Task: estimate the DFT-r2SCAN result for a neutral Ca vacancy (V_Ca) in CaLu2O4 [Pnma, #62] (Ca-rich limit).
Answer: defect formation energy 8.05 eV

Task: estimate the DFT-r2SCAN result for a neutral O vacancy (V_O) in wülfingite (zinc hydroxide) (Wyckoff 4a, (x, y, z) = (0.12, 0.62, 0.58), O-rich chemical potentials).
Answer: defect formation energy 3.66 eV

Q: What does r2SCAN+U give for a neutral Ni vacancy (V_Ni) in CaNi2O4 [P2/c, #13] (Wyckoff position 4g (0.24, 0.5, 0.99), Ni-rich limit)?
A: The defect formation energy is 4.20 eV.

Q: What does r2SCAN+rVV10 give for a neutral As vacancy (V_As) in La4SiAs2Se [P2/m, #10] (Wyckoff position 1g (0.5, 0, 0.5), As-rich limit)?
A: The defect formation energy is 3.64 eV.

Q: What does DFT-r2SCAN give for a neutral O vacancy in Zr5Sn3O [P63/mcm] (O-rich)?
A: The defect formation energy is 4.97 eV.

Task: estimate the DFT-r2SCAN result for a neutral Si vacancy (V_Si) in LaRu3Si2 [P6/mmm, #191] (Si-rich limit).
Answer: defect formation energy 3.60 eV

Q: What does DFT-r2SCAN give for a neutral P vacancy (V_P) in Sm2ErYP4 [P2/m, #10] (Wyckoff 2n, x = 0.26, y = 0.5, z = 0.25, phosphorus-rich growth)?
A: The defect formation energy is 3.38 eV.

Q: What does r2SCAN+rVV10 give for a neutral Ba vacancy (V_Ba) in BaIn2As2 [P2/m, #10] (Wyckoff position 1g (0.5, 0, 0.5), Ba-rich limit)?
A: The defect formation energy is 3.95 eV.

Task: estimate the r2SCAN+rVV10 result for a neutral Cl vacancy in YbOCl [R-3m] (Cl-rich).
Answer: defect formation energy 2.16 eV

Q: What does r2SCAN+rVV10 give for a neutral Sb vacancy (V_Sb) in chalcopyrite ZnSiSb2 (Sb-rich limit) (remark: ends as Zn on Sb's site beside a vacancy of Zn)?
A: The defect formation energy is 2.29 eV.

Task: estimate the DFT-r2SCAN result for a neutral Mn vacancy in ZrMnSi2 [Immm] (site 4g at 0 0.25 0, Mn-rich).
Answer: defect formation energy 2.06 eV

Q: What does r2SCAN+rVV10 give for a neutral Cd vacancy (V_Cd) in chalcopyrite cadmium germanium arsenide (Cd-rich limit)?
A: The defect formation energy is 1.76 eV.

Q: What does r2SCAN+rVV10 give for a neutral In vacancy (V_In) in Ba3In2P4 [C2/c, #15] (In-rich limit)?
A: The defect formation energy is 2.82 eV.

Q: What does r2SCAN+U give for a neutral Ba vacancy in BaV3O8 [P21/m] (Ba-rich)?
A: The defect formation energy is 8.08 eV.

Task: estimate the r2SCAN+rVV10 result for a neutral Sc vacancy (V_Sc) in Sc4GeTe4 [C2/m, #12] (Wyckoff position 4i (0.41, 0, 0.09), Sc-rich limit).
Answer: defect formation energy 4.71 eV

Q: What does DFT-r2SCAN give for a neutral Au vacancy in SrAu3Al2 [Pnma] (site 4c at 0.28 0.25 0.85, Au-rich)?
A: The defect formation energy is 1.39 eV.

Q: What does DFT-r2SCAN give for a neutral In vacancy (V_In) in ZrNi9In2 [R-3m, #166] (In-rich limit)?
A: The defect formation energy is 1.74 eV.

Task: estimate the DFT-r2SCAN result for a neutral Co vacancy (V_Co) in Co5Ir3 [C2/c, #15] (8f site at (0.25, 0.04, 0.74), Co-rich conditions).
Answer: defect formation energy 1.80 eV

Q: What does DFT-r2SCAN give for a neutral Ti vacancy in Ti8C5 [R-3m] (site 6c at 0 0 0.24, Ti-rich)?
A: The defect formation energy is 4.46 eV.

Task: estimate the DFT-r2SCAN result for a neutral Al vacancy (V_Al) in GaAlO3 [R32, #155] (Al-rich limit).
Answer: defect formation energy 13.07 eV

Q: What does DFT-r2SCAN give for a neutral W vacancy (V_W) in WC-type tungsten mononitride (W-rich limit)?
A: The defect formation energy is -3.15 eV.

Q: What does DFT-r2SCAN give for a neutral Ti vacancy in Ti2AlN [P63/mmc] (Ti-rich)?
A: The defect formation energy is 3.63 eV.

Task: estimate the DFT-r2SCAN result for a neutral Zr vacancy (V_Zr) in ZrNi4In [F-43m, #216] (Zr-rich limit).
Answer: defect formation energy 2.24 eV

Q: What does r2SCAN+U give for a neutral O vacancy (Vac_O) in SrV3O7 [Pnma, #62] (Wyckoff position 8d at (0.05, 0.55, 0.74), in the O-rich limit)?
A: The defect formation energy is 4.62 eV.